compound	space group	case	functional	remark	result
freestanding HfO₂ membrane with (101) faces and 6 cation layers, derived from the tetragonal P42/nmc polymorph	-	indices referred to a 3.6 × 3.6 × 5.2 Å cell, clean surfaces, 2 Gd substituting for Hf and 1 O vacancy per 45 Å² surface cell, dopants in the top cation layer	r²SCAN+rVV10	not checked against measurements; the doped film is only metastable	average effective coordination number (ECN) of gadolinium atoms 6.5; average Gd–ligand distance in the first coordination shell 2.353 Å; average atoms-in-molecules (AIM) charge on gadolinium 2.14 e; distance between the two closest Gd atoms 3.51 Å; min. V_O–Gd spacing 4.06 Å; bond-vector change averaged over bonds far from the dopants 0.02 Å
fluorite-type cobalt disilicide	-	substitutional Mn impurity at the Co site	RPBE	not checked against measurements	defect relaxation volume 3.9 Å3; local magnetic moment on the solute atom 1.5 μB; change in total magnetic moment due to the defect 1.8 μB; strain derivative of the formation energy under tensile biaxial strain in the (001) plane -31 meV/%; strain coefficient of the formation energy for uniaxial stress along [100], tension positive -10 meV/%
gas-phase reaction SiH3(OEt) → SiH2(OEt) + H	-	-	PBE0-D3(BJ)	-	Si-H internuclear distance to the outgoing ligand in the undissociated reactant 1.489 Å; summed Wiberg-Mayer bond order to the departing ligand 0.91; relaxed bond force constant k_relaxed for the bond that dissociates 276 N/m; sum of Bader atomic charges over the leaving ligand in the reactant -0.68 e; vertical electronic dissociation energy (unrelaxed fragments) 385 kJ mol⁻¹
Σ35 (513)[11-2] symmetric tilt grain boundary in fcc Au	-	-	r²SCAN	this method missed its lab check	interfacial energy of the grain boundary 0.399 J/m²; V_exc per unit area 0.33 Å
Sc solutes at the symmetric Σ11 (113)[11̄0] tilt boundary in fcc Rh	-	solute in place of Rh, solute density per area 2.78 nm⁻²	LAK + Landauer transport	the same calculation in r2SCAN missed its lab check on pure metals' clean boundaries; may not be converged	impurity-induced excess boundary resistance (resistance × area) 0.168 fΩ m²; AR 0.354 fΩ m²; average electron reflection coefficient 45.8 %; Landauer conductance divided by cross-sectional area 1.294 ×10¹⁵ S/m²
Mg-doped wurtzite Al₀.₇₅Sc₀.₂₅N with 6.25% cation substitution and compensating N vacancies on 2.08% of N sites	-	relaxed lattice parameters and positions (zero stress), one Al₃₃Sc₁₂Mg₃N₄₇ SQS, no configurational averaging	GGA-PBEsol	-	static dielectric constant perpendicular to c at fixed strain 9.77; static relative permittivity εr along c at constant strain 13.81
(101) surface of α-cristobalite SiO₂ at a coverage of 4.9 NH₂ nm⁻²	-	reaction NH2* + BuSH → SBu* + NH3 (BuSH = butanethiol), at a gas pressure of 10 Pa, in a 1.63 nm² simulation cell	transition-state theory on optB88-vdW//r²SCAN+rVV10	r2SCAN+rVV10 missed its lab check on sticking probabilities; a higher saddle may lie on the way; the slab has a lower form; the surface is metastable, as it has a lower form	activation energy of the reaction from the adsorbed state, from the local Arrhenius slope at 250 °C 1.06 eV; decadic logarithm of the rate coefficient in s⁻¹ for reaction out of the adsorbed state at 250 °C 0.6; decadic logarithm of the reverse reaction rate constant, k in s⁻¹, at 250 °C 11.7; log10 of the reaction probability per surface collision at 250 °C -9.9
bare W(110)	-	tetrakis(dimethylamido)hafnium adsorbed on a full inhibitor layer of methanesulfonic acid (bound by MeSO3H → CH3SO3* + ½ H2; 6.1 per nm²), less one molecule per cell,, 1.48 nm² cell	rev-vdW-DF2//r²SCAN+rVV10	not checked against measurements; its electronic state is in doubt	molecular E_ads, negative for exothermic adsorption -0.66 eV
PH₃⁺ + GeH₂ + 2e⁻ fragmentation channel of gas-phase GeH₂(PH₃) under electron impact	-	-	ωB97M-V//ωB97X-D3(BJ)	not checked against measurements	0 K thermochemical threshold energy 10.60 eV
gaseous Cu(NH2)⁺	-	doublet, cation of: amidocopper	ωB97X-D3(BJ)	-	Hirshfeld charge of the copper atom 0.75 e; stockholder (Hirshfeld) charge on the amido ligand 0.25 e; Hirshfeld atomic spin population of copper 0.12; net spin population on the amido moiety in the Hirshfeld scheme 0.88
ZnInGaO4	R3m	interstitial H, in the growth that favours it most, with chemical potentials relative to the elements of -0.71 eV for H	r²SCAN with HSE06 band edges + a hydrogenic model with r²SCAN's band mass	a lower state may be missing; not checked against measurements	formation energy in the 0 charge state with the Fermi level at the valence band maximum 1.38 eV
clean GaN(000-1)-2×2 with Ga adatoms	-	reaction Al(CH3)3(g) → Al(CH3)2* + CH3* (dissociative adsorption; Al(CH3)2 goes to the N rest atom and CH3 to the Ga adatom) at an adatom and the nearest rest atom (bare Ga and bare N), 1.05 nm² cell	ωB97M-V//r²SCAN+rVV10	not checked against measurements	reactant adsorption energy (negative if bound) -3.09 eV; reaction energy relative to the separated reactants -4.26 eV
H-terminated Si(001)-(2×1) under +3.0% in-plane strain	-	reaction Ge (second layer) + Si (top layer) → Ge (top layer) + Si (second layer) (direct exchange between the top two layers; the two bonded atoms swap places directly, with no adatom or vacancy to help), 2.51 nm² supercell	r²SCAN+rVV10	-	ΔE_ZPE of activation -0.14 eV; ΔZPE of reaction -0.01 eV
alpha-alumina	R3̄c	substitutional Na impurity at the Al site	r²SCAN with HSE06 band edges + a polaron self-interaction correction	such peaks were too low in GaN	PL band maximum ħω_max for radiative capture of a CBM electron in charge state -1 4.12 eV
pristine Cu(111)	-	tricarbonyl(2,3-dimethylbutadiene)ruthenium adsorbed on a full inhibitor layer of aniline (bound by aniline → C6H6N* + ½ H2; 5.4 per nm²), at a gas pressure of 10 Pa, in a 1.48 nm² simulation cell	transition-state theory on optB88-vdW//r²SCAN+rVV10	not checked against measurements; with estimated vibrations	log10 of the fractional coverage of physisorbed or chemisorbed intact molecules in equilibrium with the gas at 250 °C, not counting reactions -9.4
gaseous GeCl2(NEt2)	-	name: dichloro(diethylamido)germanium	ωB97X-D3(BJ)	-	Ge–Cl interatomic distance (central atom to ligand) 2.170 Å; d(Ge–N) 1.826 Å; bond angle ∠(Cl–Ge–Cl) 108 degrees; θ_min(Cl–Ge–N) 105 degrees; largest Cl–Ge–N bond angle 106 degrees
Mo₂N (dimolybdenum nitride)	I4₁/amd	random distribution of molybdenum vacancies, 6.2 defects per 100 lattice sites, i.e. 9% of the Mo sublattice	GGA-PBEsol	the perfect host distorts too; even the perfect host changes shape in PBEsol, so it may not keep this structure	atomic RMSD from ideal lattice sites 0.10 Å; largest principal strain against the perfect crystal at equal volume (in any cell, uncertain by up to 2 points) 1.9 %
the gas-phase ligand exchange MoF5 + SiH2Cl2 → MoClF4 + SiH2ClF	-	-	transition-state theory with Eckart tunneling on CCSD(T)//ωB97X-D3(BJ)	not checked against measurements; its basis overbinds saddles with such heavy atoms, so the barrier is probably too low	log10 rate constant (cm3 molecule-1 s-1, 100 °C, high-P limit) -17.2; log10 rate constant (cm3 molecule-1 s-1, 200 °C, high-P limit) -16.7; log10 rate constant (cm3 molecule-1 s-1, 300 °C, high-P limit) -16.4; log10 rate constant (cm3 molecule-1 s-1, 400 °C, high-P limit) -16.2
Si (silicon)	Fd3̄m	Sb_Si at the (111) CTB, q = 0, including its carrier, as in heavily doped material	r²SCAN (VASP)	not checked against measurements	segregation energy at the site closest to the fault plane (negative = bound) -0.049 eV
w-AlN:Sc with Sc at 25% of cation sites, filling adjacent (0001) cation layers successively	-	variable-cell relaxation to zero stress, Al₃₆Sc₁₂N₄₈ supercell	GGA-PBEsol	the same calculation in r2SCAN+rVV10 missed its lab check	ε∞ perpendicular to c 5.36; ε∞ parallel to c 5.35
gas-phase reaction WF5(SMe) → WF5 + SMe	-	-	a collision-limit estimate on r²SCAN-D4//PBE0-D3(BJ)	not checked against measurements	log10 of the upper limit to the high-pressure-limit rate constant (s⁻¹) at 200 °C -9.0; log10 of the upper limit to the high-pressure-limit rate constant (s⁻¹) at 300 °C -4.1; log10 of the upper limit to the high-pressure-limit rate constant (s⁻¹) at 400 °C -0.6
coherent epitaxial W film on Au(100)	-	-	RPBE	the same calculation in r2SCAN+rVV10 missed its lab check on wetting; a stack has a lower form in a 2×2 cell	ΔE per atom for adding monolayer 1 from unstrained bulk metal (< 0 for wetting) 2.45 eV; per-atom energy of added monolayer 2 with the unstrained bulk metal as zero -0.13 eV; γ(1 ML/substrate) − γ(bare substrate), with μ_metal = E_bulk 4.45 J/m²; Eb per atom at 1 ML vs. free atoms (positive = bound) 5.21 eV; first-monolayer subsurface energy relative to the surface overlayer, per atom (negative if burial is favoured) -1.38 eV
elementary step CH₃Cl* → CH₃* + Cl* at the Al/Ir-terminated (110) surface of IrAl	-	-	optB88-vdW//rev-vdW-DF2	not checked against measurements	ΔE_rxn (species adsorbed separately) -1.03 eV
one H atom on free-standing graphene with a six-atom hole (one ring)	-	where the atom lands	r²SCAN+rVV10	-	distance to the membrane center plane 0.00 Å; AIM atomic charge q(H) 0.07 e; magnetic moment in the PAW sphere of H 0.00 μB; closest H···C contact distance between guest and sheet 1.09 Å; largest shift in position of a sheet atom 0.06 Å; total spin moment Ms 1 μB
gaseous SiF2(NH2)	-	name: amidodifluorosilicon	ωB97M-V//ωB97X-D3(BJ)	-	energy change of the cation on relaxation from the neutral geometry -1.41 eV; E(anion, optimized) − E(anion, neutral geometry) -0.78 eV
the reaction TiI3* → TiI2* + I* on Al-terminated Al3Ti(110)	-	-	rev-vdW-DF2	-	length of the breaking Ti-I bond in the transition state 4.68 Å; modulus of the imaginary harmonic frequency of the transition structure on a rigid slab 17 1/cm; net Bader charge on the adsorbate in the activated complex -0.91 e; ΔE_ZPE‡ for the forward reaction 0.00 eV
polar orthorhombic (Pca21) Hf0.5Zr0.5O2	-	(111) film at +3% biaxial strain, one quasi-random Hf16Zr16O64 cell, single domain, axis 1 the long one and 3 along the polarization as counted from fluorite	LDA	not checked against measurements	effective piezoelectric coefficient d33,f of a clamped film along the film normal 0.31 pm/V
baddeleyite-type hafnium oxide	-	complex of an O-site vacancy and a substitutional Al impurity at the Hf site, charge +2, spin 1/2, on the O site with 3 Hf at a mean 2.08 Å, about C1 symmetry, nucleus: Hf with 7 O at 2.03 to 2.25 Å, 4.69 Å from the atom with the most spin	r²SCAN on HSE06 geometries	-	atomic spin population (Voronoi partitioning) 0.002 electrons
Mo(110) with a 0.5 ML p(2×1) O overlayer in threefold hollow sites	-	reaction WF6 → WF5* + F* (dissociative adsorption), 1.12 nm² supercell	rev-vdW-DF2//r²SCAN+rVV10	not checked against measurements; other bonds change too	reaction energy relative to the separated reactants -1.19 eV
cubic indium phosphide	F4̄3m	substitutional Sb impurity at the In site, q = +1, 1 unpaired spin, defect density 1e20 cm⁻³, without phonon-carrier scattering	r²SCAN + T-matrix and Boltzmann transport	this method missed its lab check on dopants that give free carriers; the defect's scattering is probably a little low; leaves out scattering by the defect's spin or reorientation	⟨τph-def⁻¹⟩ at 0.5 THz 0.42 ns⁻¹; ⟨τph-def⁻¹⟩ at 1 THz 16 ns⁻¹; ⟨τph-def⁻¹⟩ at 1.5 THz 120 ns⁻¹; ⟨τph-def⁻¹⟩ at 2 THz 42 ns⁻¹; ⟨τph-def⁻¹⟩ at 3 THz 17 ns⁻¹
gas-phase ion-pair formation e⁻ + SnCp(OH) → Sn(OH)⁺ + Cp⁻ + e⁻	-	-	PBE0-D3(BJ)//ωB97X-D3(BJ)	not checked against measurements	0 K thermochemical threshold energy 7.68 eV
conversion of surface-bound cyclo[CCH₂CH₂CHCHCH₂CH₂CH] to cyclo[CCCH₂CH₂CHCHCH₂CH₂] by O adatoms, with OH* as co-product, on Ru(0001)	-	-	harmonic transition-state theory on rev-vdW-DF2	this method missed its lab check on barriers	log10 of the forward rate coefficient in s⁻¹ per surface site at 200 °C, for unit coverages of the reactants 2.2; log10 of the forward rate coefficient in s⁻¹ per surface site at 300 °C, for unit coverages of the reactants 4.2; log10 of the forward rate coefficient in s⁻¹ per surface site at 400 °C, for unit coverages of the reactants 5.5; 300 °C reverse rate constant per site at unit coverages, log10(k/s⁻¹) 5.2